Simulation summary

r²SCAN+U predicts that CsFe2F7 (space group Cmmm) has a net magnetization of 0.00 μB/atom.
DFT (r2SCAN) gives RbFeF4 (space group R3m) a theoretical band gap of 1.94 eV.